Calculated properties

Compound & Space group & System & Method & Remark & Result \\
\hline
reaction NiCp(NO)* → Ni(cyclo[CCHCHCHCH])(NO)* + H* on Ni-terminated δ-Ni2Si(100) (axes b < a < c) precovered with 13.4 Si per nm² & - & periodic surface cell of 1.05 square nanometres & harmonic transition-state theory on RPBE//rev-vdW-DF2 & the surface itself rearranges; may be too fast, as any rise to the separated fragments isn't counted & log10 of the reactive uptake coefficient per gas-surface collision at T = 300 °C -10.2 \\
the gas-phase protolysis Ta(CH3O)3(NH2)2 + NH3 → Ta(CH3O)2(NH2)3 + CH3OH & - & - & PBE0-D3(BJ)//ωB97X-D3(BJ) & the same calculation in ωB97M-V missed its lab check on transition metals' reaction enthalpies & enthalpy of reaction at 298 K 55.4 kJ/mol \\
niobium phosphide & #109 & substrate-free layer, 1.09 nm thick, parallel to the (112) plane, 10 atomic layers thick, different top and bottom surfaces, ordered adsorption of O (3.4 atoms/nm²) on the Nb-terminated top only, conduction along [11-1] at 300 K & DFT-r2SCAN & not checked against measurements; for the clean film: magnetic here, unlike the bulk, perhaps spuriously; for the clean film: functionals differ widely on its moments & ballistic conductance ratio G/G_clean (same crystallographic direction) 0.730 \\
ordered Ga₀.₇₅Al₀.₂₅P & #215 & gallium-site sodium (Na(Ga)), ordered alloy & DD-RSH-CAM & a further charge may be stable & lowest value of q among the stable charge states -2 e \\
IrSi & Pnma & F trapped at a vacancy of Ir, F next to 1 Si and 1 Ir, including the vacancy's formation, F taken from HF with release of H2, removed Ir referred to the pure element & RPBE on rescaled r²SCAN geometries & not checked against measurements & solution energy without ZPE correction 2.98 eV; energy of dissolution (r2SCAN ZPVE included) 2.94 eV \\
P6_3mc ZnO with a substitutional Mn_Zn concentration of 5.9×10²⁰ cm⁻³ (1.39% of Zn sites) & - & neutral dopants in a periodic supercell, undoped r2SCAN lattice parameters & DFT-r2SCAN & not checked against measurements & average linear lattice strain if the cell were allowed to relax 0.051 %; fractional change in the c lattice constant if the supercell were relaxed 0.050 %; lattice strain perpendicular to the c axis upon cell relaxation 0.052 %; (Δa/a)/N_dopant 0.87 Å³; calculated bandgap variation arising from impurity-induced lattice strain alone -0.002 eV \\
amorphous mixed oxide of indium, gallium and zinc in the atomic proportions 1:2:1 & - & Ga atom (bonded to 4 O; to 5 O without the defect; 3.45 Å from the defect) at interstitial H (charge -1; as a hydroxyl; nearest metals Zn at 2.3 Å, Zn at 2.4 Å, Ga at 2.6 Å, Zn at 2.8 Å and Ga at 3.1 Å) & HSE06 on r²SCAN geometries & such values missed their lab check; a learned potential made the glass; metals trap two of the electrons, and in HSE06 such forms are almost never as stable as charge +1 & ⁷¹Ga QCC (C_Q) 9.0 MHz \\
lead selenide & #225 & cleavage along the (110) plane, separated between two adjacent mixed Pb–Se layers, originally 2.18 Å apart & HSE06 on r²SCAN geometries & not checked against measurements & relaxed cleavage energy (sum over both faces, 1×1 cell) 0.660 J/m^2 \\
monoclinic InGaZnO$_{4}$ & #10 & technetium dopant on a gallium site, Ga and Zn ordered in rows, charge 0, spin 2, about Cs symmetry, nucleus: Zn with 4 O at 1.97 to 2.03 Å, 3.14 Å from the atom with the most spin, mean of 2 alike & r²SCAN on HSE06 geometries & - & ⁶⁷Zn quadrupolar coupling constant CQ 9.88 MHz; spin-up minus spin-down electron count in the atom's Voronoi cell 0.005 electrons \\
transfer of one hydrogen atom from SiH₂I₂* to the surface, leaving SiHI₂*, on Cl-modified CoSi(100) (Co/Si-terminated, 8.5 preadsorbed Cl/nm²) & - & periodic surface cell of 1.17 square nanometres & harmonic transition-state theory on rev-vdW-DF2 & this method missed its lab check on clean surfaces' barriers; the surface itself rearranges; it may split as it lands; the layer rearranges into a higher form than its reference, and a lower one may exist & log10 of the rate constant of the forward reaction in s⁻¹ at 200 °C -5.2; log10 of the rate constant of the forward reaction in s⁻¹ at 300 °C -2.1; log10 of the rate constant of the forward reaction in s⁻¹ at 400 °C 0.1 \\
amorphous LaAlO3 & - & reaction Al-O + NH3 → Al-NH2 + H-O of one molecule with one Al-O bond, at one 1.78 Å bond picked for a low transition state, with the attacked Al bonded to 4 O, and the leaving O to 2 Al and 2 La at angles of 99°, 109° and 136° to the bond, with the molecule beside it, before it reacts & r²SCAN+rVV10 & a learned potential made the glass; other bonds change too & Al···O separation of the attacked centre and the leaving atom 3.26 Å; internuclear distance r between the attacked aluminum and the nitrogen of the attacking molecule 2.10 Å; interatomic distance between the reacting molecule's N and the migrating H 1.04 Å; internuclear distance r from the migrating H to the leaving-group O 1.94 Å \\
H abstraction from SiH(CH₃)₃* forming Si(CH₃)₃* and H* on Ru(0001) functionalized with 2.5 acac per nm² & - & 1.59 nm² cell, acac: acetylacetonate & r²SCAN+rVV10//rev-vdW-DF2 & the same calculation in rev-vdW-DF2 missed its lab check on clean surfaces' barriers; the barrier may be far too high, as the top wasn't joined to the reactant; any barrier to entering the layer is left out; no saddle, as the path falls straight to the products & energy of the highest point on the proposed path relative to the gas-phase reactant -0.30 eV \\
θ-alumina & #12 & pair made of aluminum-site magnesium and aluminum-site magnesium (Mg(Al)–Mg(Al)), charge +1, spin 3/2, on the Al site with 4 O at a mean 1.77 Å and the Al site with 6 O at a mean 1.93 Å, about C1 symmetry, nucleus: Al with 6 O at 1.88 to 1.93 Å, 1.88 Å from the atom with the most spin & PBEsol on HSE06 geometries & the isotropic part lacks core polarization & isotropic component of the aluminum-27 hyperfine interaction -5.83 MHz; ²⁷Al anisotropic hyperfine constant b (A∥ = a + 2b) 0.30 MHz \\
wurtzite GaN & P63mc & Li on Ga's site next to interstitial Li, in its lowest form at each charge & DFT-HSE06 & not checked against measurements & change in defect formation energy at -1.5% volumetric strain under hydrostatic deformation, charge state 0 104 meV; change in defect formation energy at +1.5% volumetric strain under hydrostatic deformation, charge state 0 -109 meV; ΔE_form (-2% biaxial strain, (001) plane, q = 0) 282 meV; ΔE_form (+2% biaxial strain, (001) plane, q = 0) -317 meV; strain-induced shift in formation energy for the lowest-energy defect orientation, uniaxial stress along [100], -1% strain, q = 0 32 meV; strain-induced shift in formation energy for the lowest-energy defect orientation, uniaxial stress along [100], +1% strain, q = 0 -61 meV \\
titanium disilicide & #70 & magnesium interstitial migration, cell setting with a < b < c & RPBE on r²SCAN geometries & not checked against measurements & activation energy for migration in the [101] direction 0.59 eV; energy of the true interstitial relative to the lowest-energy configuration, in which it occupies a host site 0.52 eV \\
a free-standing (0001) film of 7 cation layers cut from wurtzite (P63mc) GaN & - & 2×2 cell, with 3 × (OH⁻ added on the positive face and H⁺ added on the negative face), doped with 1 Y for Ga per 35 Å² cell, dopants in the middle layers & r²SCAN+rVV10 & not checked against measurements & average bond-vector distortion on doping, cation layer 7 counted from the P⁺ face 0.01 Å \\
SiH₂Cl adsorbed on Si-terminated Mo₃Si(110) precovered with 14.8 F per nm² & - & periodic surface cell of 1.35 square nanometres & optB88-vdW//rev-vdW-DF2 & the same calculation in rev-vdW-DF2 missed its lab check on clean surfaces; the surface itself rearranges; the layer rearranges into a lower form than its reference; the layer has a lower arrangement that the search missed; may include a further rebuilding of the surface & formation energy referenced to gas-phase SiH₄, HCl and H₂ -0.64 eV; change in adsorption energy relative to the clean surface (positive = weaker binding) 1.29 eV \\
dysprosium oxide & #206 & potassium interstitial (Kᵢ) & DD-RSH-CAM & this charge state isn't settled & distance between K and its nearest neighbor O in the -1 charge state 2.37 Å \\
aqueous conversion of [Sn(C2H4NO2)2(OH)2] (distorted octahedral, singlet, ligand bound by 2 amine N and 2 carboxyl O) to [Sn(C2H4NO2)(C2H5NO2)(OH)3] (octahedral, singlet, ligand bound by 1 amine N and 2 carboxyl O, protonated at amine N) & - & balanced by liquid water; ligand, in any protonation state: glycinate & PBE0-D3(BJ)/SMD//B3LYP-D4 with no outer waters & not checked against measurements & ΔG° at 25 °C 26.9 kJ/mol \\
Si-H bond breaking of SiH(GeH₃)₂-H, modeling SiGe, through acid hydrolysis with H₃O⁺ in aqueous medium & - & direct mechanism with no adduct intermediate, 3 additional explicit waters, etchant concentration 1 mol/L & ωB97M-V/SMD//B3LYP-D4 & this method missed its lab check; probably too high, as the hydronium must stay beside the bond & Gibbs energy of activation at 25 °C taken as the largest increase from the reactants or any preceding minimum 135.9 kJ/mol; base-10 logarithm of the per-bond Eyring rate in s⁻¹ at 25 °C and an etchant concentration of 1 mol L⁻¹ -11.0; Eyring log(k2/M⁻¹ s⁻¹) per bond at 25 °C and infinite dilution -11.0 \\
a free-standing (101) film of 6 cation layers cut from tetragonal (P42/nmc) ZrO2 & - & indexed on a 3.6 × 3.6 × 5.2 Å cell, bare, doped with 2 Ga for Zr and 1 O vacancy per 45 Å² cell, dopants in the outermost cation layer & PBEsol on r²SCAN+rVV10 geometries & the same calculation in r2SCAN+rVV10 missed its lab check; the doped film is only metastable with the dopants in the middle & E_seg(Ga) vs. slab center, negative means segregation is favored -0.529 eV per Ga \\
a single Nb adatom on Ni(111) & - & - & r²SCAN+rVV10 & this method missed its lab check on metal adatoms & Eb of the adatom relative to the free atom (negative = bound) -5.312 eV \\
InAlP₂(P-4m2):O_P 6.25%, 1.4×10²¹ cm⁻³ & - & neutral dopants arranged periodically in an ordered alloy, fixed undoped r2SCAN cell, without spin-orbit interaction & DFT-r2SCAN & not checked against measurements & dopant-induced VB edge shift (host-core reference) -0.105 eV; spectral weight retained by the valence band edge 80 %; VBM weight on O 1.3 %; minority-minus-majority spin splitting of the valence band maximum (VBM) 0.021 eV; ΔEC on doping (host-core aligned) 0.149 eV; conduction-band-edge spectral weight after doping 75 % \\
Al(C₂H₅)₂(dmap)* → Al(C₂H₅)₂* + dmap* on the Al-terminated NiAl(100) surface & - & dmap: 1-dimethylamino-2-propoxide & rev-vdW-DF2 & - & length of the breaking Al-O bond in the transition state 2.75 Å; abs(ν_imag) at the TS, rigid slab 112 cm⁻¹; transition-state net Bader charge of the adsorbate -1.65 e; ΔZPE‡ (forward) -0.03 eV \\